Simulation summary

SnCd4Se5 (space group I-4, No. 82) ((001) in-plane biaxial strain of +1%) was studied in r²SCAN, where its volume equals 30.7 Å^3/atom.